Task: estimate the r2SCAN on HSE06 geometries result for a vacancy of N next to interstitial H in wurtzite GaN (space group P63mc) (charge +1, spin 1/2, about Cs symmetry, nucleus: Ga with 1 H at 1.79 Å and 3 N at 1.90 to 1.93 Å, 3.43 Å from the atom with the most spin) (remark: this charge is never the stable one; the isotropic part lacks core polarization; in a test radical the isotropic part was over 25% off the all-electron value).
Answer: A_iso(⁶⁹Ga) 64.2 MHz and Ga-69 dipolar hyperfine constant A_dip (A∥ = A_iso + 2A_dip) 6.50 MHz

Task: estimate the harmonic transition-state theory on optB88-vdW//rev-vdW-DF2 result for the reaction CH3N(CH3)CH2C(CH3)O* + O* → CH3N(CH3)CH2C(CH2)O* + OH* on Cu(111) (remark: the same calculation in rev-vdW-DF2 missed its lab check on barriers).
Answer: 300 °C reverse rate constant per site at unit coverages, log10(k/s⁻¹) 9.4

Task: estimate the RPBE//rev-vdW-DF2 result for the CC(O)O adsorbate on Ir(211) (remark: the same calculation in rev-vdW-DF2 missed its lab check).
Answer: formation energy (gas-phase references: CH₄, H₂O, H₂) 3.83 eV

Q: What does HSE06 on r2SCAN+rVV10 geometries give for charge-compensated Sc-doped tetragonal ZrO₂ (P42/nmc) with Sc on 12.5% of cation sites and vacancies on 3.12% of O sites (stress-free, one quasi-random Zr28Sc4O62 cell) (remark: not checked against measurements)?
A: The calculated bandgap energy (counting any defect levels) is 5.59 eV.